Simulation summary

RuRh2Ga3 (space group P-3m1), (10-10)-oriented surface, d_slab = 11.0 Å by r²SCAN → surface formation energy 2.02 J/m^2
Fe6SiGe2 (space group P-62m), (10-10) surface, 11.2 Å film by HSEsol (remark: doubtful: it includes the strain energy of another functional's geometry) → surface formation energy 1.54 J/m^2
VHf4TaC6 (space group P1), neutral vacant Hf site (site 4 of 4), 36-atom host supercell, chemical potentials taken from the elemental phases by r²SCAN+rVV10 → formation energy 7.92 eV
GeSi8C3 (space group Pmm2), neutral vacant Si site (site 1 of 5), periodic cell with 24 atoms by HSE06 → N(E) within ~0.4 eV of EF 0.128 states/eV per atom